Within HSE06 ΔSCF on r2SCAN geometries, a vacancy–vacancy defect pair (VO–VO) in MgO (space group Fm-3m, cubic) (charge 0, atom: Mg with 4 O at 2.10 to 2.12 Å, 2.1 Å from the defect) (remark: such values missed their lab check, which had only other elements; the frozen core may make Mg's shifts 10 to 20% too large) is found to have a binding-energy shift of the Mg 2p photoemission peak from its position in the defect-free material of -0.65 eV.
A Ta atom (bonded to 5 F, and to Rh of the surface) of intact adsorbed TaF5 on bare Rh(111) (coverage 1.01 per nm²) was studied in r2SCAN ΔSCF on r2SCAN+rVV10 geometries (remark: its lab check passed, but had no case like this; its calibration, in a metal, may not carry over; less sure for a transition metal in a compound), where its Ta 4f7/2 core-level binding energy (CLBE, Fermi-level reference, aligned to one measured peak) equals 26.09 eV.
Within transition-state theory on ωB97M-V//r2SCAN+rVV10, the reaction O-H* + RuCpEt(CO)2 → O-RuEt(CO)2* + CpH (RuCpEt(CO)2 = dicarbonyl(cyclopentadienyl)(ethyl)ruthenium) on methylated amorphous SiO2 as a model for SiOCH, with 2.8 Si–CH3 nm⁻² and 1.4 OH nm⁻² (in-plane cell area 1.45 nm², pressure of the gas 10 Pa) (remark: r2SCAN+rVV10 missed its lab check on sticking probabilities; one patch of a glass that a learned potential made; the slab may have a lower form) is found to have a log10(net TOF / s⁻¹) at 150 °C, without competing reactions of -13.1, a log10(net TOF / s⁻¹) at 250 °C, without competing reactions of -10.0, a log10(net TOF / s⁻¹) at 350 °C, without competing reactions of -8.2 and a log10(net TOF / s⁻¹) at 450 °C, without competing reactions of -7.1.
the reaction Ta(NH)Br* → Ta(HBr)N* on N-terminated ε-TaN(10-11) was studied in r2SCAN+rVV10//rev-vdW-DF2 (remark: the same calculation in rev-vdW-DF2 missed its lab check), where its reaction barrier measured from the adsorbed reactant equals 3.00 eV.
a single N-for-O substitution in a low-density model of amorphous InGaZnO4 at 4.75 g/cm³ (O site originally coordinated by three Zn at 1.95, 2.00 and 2.05 Å and one In at 2.06 Å) was studied in HSE06 (relaxed in HSE06) (remark: a learned potential made the glass; not checked against measurements, and a related check on crystals missed; the RPA puts such levels lower in energy; one site in one model), where its (−/+) charge transition level below the CBM equals 0.79 eV.
Within rev-vdW-DF2 with spin-orbit coupling, 1L-MoS2 on polar 1L α-In2Se3 (√7×√7 on 2×2 cells, rotated by 19°, the polar layer strained to fit, the polar layer's dipole towards MoS2, which lies on its fourfold side) (remark: not checked against measurements) is found to have a valence band maximum relative to the vacuum above (at 0.73 of the way from Γ to M in the supercell's folded zone) of -5.551 eV, a layer-projected weight of the valence band maximum (VBM) on layer 1 from the bottom of 100 %, a layer-projected weight of the valence band maximum (VBM) on layer 2 from the bottom of 0.00 %, an E_CBM − E_vac (top-side vacuum, Γ of the supercell BZ) of -4.787 eV, a wavefunction weight on layer 1 from the bottom at the conduction band edge Ec of 89 % and a wavefunction weight on layer 2 from the bottom at the conduction band edge Ec of 11 %.
Ru migration by the interstitial mechanism in WSi2 (space group I4/mmm) was studied in r2SCAN, where its Ru magnetic moment at the saddle point equals 0.36 Bohr magnetons, its defect relaxation volume in the saddle-point configuration equals 25.8 Å³, its minimum Ru-Si distance at the transition state equals 2.14 Å and its minimum Ru-W distance at the transition state equals 2.45 Å.
decomposition of adsorbed Al(CH3)2I to adsorbed Al(CH3)I and adsorbed CH3 on the Mo(111) surface was studied in rev-vdW-DF2 (remark: this method missed its lab check), where its reaction barrier measured from the adsorbed reactant equals 0.49 eV and its energy of the activated complex relative to the reactant in the gas phase equals -3.04 eV.
B2H6 on Ge(100)-(2×1) with each dimer atom capped by a single H (molecularly adsorbed at 0.78 per nm²) was studied in ωB97M-V//r2SCAN+rVV10 (remark: not checked against measurements), where its E_ads (negative for stable adsorption) equals -0.27 eV.
The recoil ejection of SiCl3 from the surface of Si(100)-(2×1), with one H on each dimer atom, then modified (added HCl: 5.1 per nm²) (kick along the outward normal to the group SiCl3 as a whole, which has 1 Si-Si bond to the surface and whose Si lies 1.07 Å below the highest atom, 1.18 nm² cell at 0 K) was studied in PBEsol on r2SCAN geometries (remark: the same calculation in r2SCAN missed its lab check on differences between elements' cohesive energies), where its ΔE for removal of neutral SiCl3 to infinity (all atoms frozen) equals 3.01 eV.
Within HSE06 on r2SCAN geometries, diamond-structure Si (Fd-3m) in which As replaces 1.85% of the atoms (N_As = 9.2×10²⁰ cm⁻³) (periodic neutral impurities, r2SCAN lattice of the undoped host, spin-orbit coupling neglected) (remark: this method missed its lab check; the Fermi level is uncertain) is found to have a Fermi level position above the VBM of 1.389 eV.
Ni_i in amorphous Si3N4 (charge state +1, ground-state site in each structural model, averaged over models) was studied in r2SCAN (remark: this method missed its lab check; a learned potential made the glass; the guest binds to a flaw of the glass in some cells), where its separation of the nickel atom from its closest neighbor equals 1.96 Å.
the gas-phase reaction GaMe2(NHiPr) → GaHMe2 + HN=CMe2 was studied in PBE0-D3(BJ), where its size of the imaginary frequency along the reaction coordinate at the transition state equals 601 cm^-1, its C···H separation in the TS structure for the bond undergoing scission equals 1.705 Å, its Ga···N separation in the TS structure for the bond undergoing scission equals 2.064 Å and its r‡(Ga···H), forming equals 1.695 Å.
An iron substitutional on silicon (FeSi) in MoSi2 (space group I4/mmm, tetragonal) was studied in PBEsol (remark: not checked against measurements), where its ΔEf relative to the most stable Fe site (Mo-rich limit set by E_f = 0 for a native defect) equals 0.00 eV, its ΔEf relative to the most stable Fe site (Si-rich limit set by E_f = 0 for a native defect) equals 5.76 eV and its ΔEf relative to the most stable Fe site (midpoint chemical potentials) equals 1.45 eV.
Within transition-state theory on r2SCAN+rVV10, a single carbon atom on the (110) face of tantalum (remark: this method missed its lab check on barriers; the saddle lies beneath the surface) is found to have a per-path rate constant for hopping in the lowest-barrier direction at 25 °C of 3.4e-16 s⁻¹, a per-path rate constant for hopping in the lowest-barrier direction at 100 °C of 1.8e-10 s⁻¹, a per-path rate constant for hopping in the lowest-barrier direction at 250 °C of 0.00064 s⁻¹ and a per-path rate constant for hopping in the lowest-barrier direction at 400 °C of 2.7 s⁻¹.
the gas-phase electron-impact dissociative ionization SiBr3I + e⁻ → I⁺ + SiBr3 + 2e⁻ was studied in CCSD(T)//ωB97X-D3(BJ) (remark: not checked against measurements), where its thermodynamic energy threshold E_thr at 0 K equals 13.18 eV.
Within r2SCAN-D4//ωB97X-D3(BJ), the gas-phase dissociative ionization e⁻ + SnH2(tBu) → SnH2 + tBu⁺ + 2 e⁻ (remark: not checked against measurements) is found to have a thermodynamic energy threshold E_thr at 0 K of 8.03 eV.
Within HISS, an O-vacancy defect with 2 added H near the interface of amorphous SiO2 on amorphous InGaZnO4, model 2 (at a depth of 5.7 Å in amorphous SiO2 from interface 2) (remark: one site in one model; a metastable level in HSE06; the same calculation in HSE06 missed its lab check) is found to have a (+2/0) charge transition level above the a-InGaZnO4 VBM of 1.92 eV.
TiO2 in the rutile structure with Sc on 2 of the Ti sites and 1 O site left vacant in 8 formula units (lowest-energy configuration found, (110) film coherently strained to SnO2, space group Cm, ideal rutile axes with a ≤ b, single domain at 0 K and constant strain) was studied in PBEsol (remark: the same calculation in r2SCAN+rVV10 missed its lab check; for one orientation of the dopants; the cell is polar, so this may be a frozen ferroelectric's response; undoped rutile TiO2 comes out much too soft), where its out-of-plane differential permittivity averaged over fields from −1 to +1 MV/cm equals 29.9, its P_ind normal to the film (E = 1 MV/cm, stiffer sense) equals 2.39 μC cm⁻² and its energy stored per unit volume at a through-thickness field of 1 MV/cm of the stiffer polarity equals 1.16 J/cm³.
Within r2SCAN on HSE06 geometries, a carbon–vacancy defect pair (CN–VAl) in wurtzite AlN (space group P6_3mc, hexagonal) (charge -1, spin 1/2, about Cs symmetry, nucleus: N with 3 Al at 1.87 to 1.89 Å, with the most spin) (remark: this charge is never the stable one) is found to have a ¹⁴N nuclear quadrupole coupling constant of 4.86 MHz and a Voronoi spin population of the atom of 0.740 electrons.
Within r2SCAN ΔSCF on r2SCAN+rVV10 geometries, a Cr atom (in C5CrO5; bonded to 5 C, and to 3 Ru of the surface) of reacted Cr(CO)6 (split into C5CrO5 (on Ru) and CO (on Ru)) on Ru(0001)-(2×2) with 0.25 ML of O in hcp sites (at a coverage of 0.99/nm²) (remark: its lab check passed, but had no case like this; its calibration, in a metal, may not carry over; other products may be lower; less sure for a transition metal in a compound) is found to have a Cr 2p3/2 core-level binding energy (CLBE, Fermi-level reference, aligned to one measured peak) of 574.04 eV.
F migration by the interstitial mechanism in WN (space group Pm-3m) (at rest F takes a site of N and pushes that atom out) was studied in PBEsol on rescaled r2SCAN geometries (remark: not checked against measurements; the lowest interstitial has a host atom off its site, which may take a high barrier to reach; in the undisturbed crystal it would dissolve less, bind to vacancies much more strongly and perhaps move faster; a lower path may have been missed; reaching this path from the most stable site may cost more), where its activation barrier for 3D migration neglecting zero-point vibrational energy equals 4.39 eV and its activation energy for three-dimensional migration including r2SCAN zero-point energy equals 4.41 eV.
Within PBEsol ΔSCF on r2SCAN+rVV10 geometries, a Hf atom (in Cl2Hf; bonded to 2 Cl, and to 4 N of the surface) of the adsorbed product of the step N-H* + N-HfCl3* → (N)2HfCl2* + HCl (earlier: HfCl4 binds at N-H and loses Cl as HCl) on (0001) surface of β-Si3N4 with NH2 and NH coverages of 6.0 and 6.0 nm⁻² (at a coverage of 0.67/nm²) (remark: not checked against measurements; the product may have lower forms; less sure for a transition metal in a compound) is found to have a XPS chemical shift of Hf 4f7/2 vs. Hf bonded to 4 Cl in HfCl4(g) of -4.17 eV.
Within rev-vdW-DF2, Al(CH2CHCH2)Cl2 adsorbed on the Al/Co-terminated CoAl(110) surface (remark: this method missed its lab check on binding energies; some starts fell apart, so it may be short-lived) is found to have a ΔG_ads (harmonic approximation, 200 °C, 10 Pa) of -1.51 eV, a ΔG_ads (harmonic approximation, 300 °C, 10 Pa) of -1.21 eV and a ΔG_ads (harmonic approximation, 400 °C, 10 Pa) of -0.91 eV.
Within r2SCAN-D4/SMD//B3LYP-D4 with 12 explicit outer waters, the aqueous equilibrium [Fe(H2O)6]³⁺ + C3H6NO2⁻ ⇌ [Fe(C3H7NO2)(OH)(H2O)4]²⁺ + H2O (ligand, in any protonation state: L-alaninate) (remark: the same calculation in ωB97M-V/SMD missed its lab check; the method's mean absolute error on like measurements is 1.9 log units) is found to have a binding constant expressed as log10 K at 25 °C of 10.0.
Within r2SCAN, molybdenum at an interstitial site (Mo_i) in monoclinic HfO2 (total magnetic moment 1 μB for q = +3 and 2 μB for q = +2, metastable configuration at q = +3) (remark: such barriers missed their lab check, and real ones can be far lower) is found to have an electron capture barrier Eb (classical, CCD, initial charge state q = +3) of 1.01 eV and a Marcus electron-capture barrier, q = +3 of 0.93 eV.
Cobalt on a lattice site (CoAl) in Al (space group Fm-3m, cubic) was studied in r2SCAN (remark: the same calculation in PBEsol missed its lab check), where its relaxation volume equals -11.1 Å³, its formation energy sensitivity to equibiaxial tensile strain in the (111) plane, ∂E_form/∂ε equals 76 meV/% and its formation energy change per unit tensile strain under [100] uniaxial stress equals 22 meV/%.
Zn on W's site at the top of the slip by 1/2[11-1] on (112) in W (space group Im-3m) was studied in RPBE on r2SCAN geometries (remark: not checked against measurements; the reference site may not be converged), where its E_seg at the site nearest the fault plane, negative for binding equals -0.824 eV.
solid Ru(C6H4N)(C5H5) (C6H4N has SMILES [N-]=C=C1C=CC=C1) (molecular crystal, space group P212121, 4 formula units per primitive cell, hypothetical packing copied from the Fe analogue) was studied in rev-vdW-DF2 (remark: this method missed its lab check on differences between like compounds), where its zero-point energy change on sublimation equals -3.7 kJ mol⁻¹.
Within HSE06, In_i diffusion in hexagonal La2O3 (path: the lowest for long-range travel within one plane, charge +1) (remark: a rival form or path lies close; not checked against measurements) is found to have a lowest principal component of the activation elastic dipole tensor, transition state minus the orientation average of the ground state (positive if the crystal expands) of -1.0 eV, a ΔP2 (ΔP1 ≤ ΔP2 ≤ ΔP3), principal values of the saddle-point elastic dipole minus the orientation-averaged ground-state dipole, positive = expansive of 9.7 eV and a ΔP_max, largest principal elastic dipole of the transition state after subtracting the orientation-averaged ground-state dipole (positive for dilatation of the crystal) of 19.4 eV.
an isolated neutral Be–Fe atom pair (lowest potential curve found, separated-atom asymptote set to zero) was studied in scalar-relativistic r2SCAN (remark: not checked against measurements), where its interatomic potential at 0.35 Å equals 617.9 eV, its interatomic potential at 0.4 Å equals 437.8 eV, its interatomic potential at 0.45 Å equals 320.6 eV, its interatomic potential at 0.5 Å equals 239.8 eV, its interatomic potential at 0.6 Å equals 136.4 eV and its interatomic potential at 0.7 Å equals 77.41 eV.
Within r2SCAN-D4//ωB97X-D3(BJ), the gas-phase ion-pair formation e⁻ + BMe2(O2CH) → BMe2⁺ + O2CH⁻ + e⁻ (remark: not checked against measurements) is found to have a thermodynamic energy threshold E_thr at 0 K of 8.15 eV.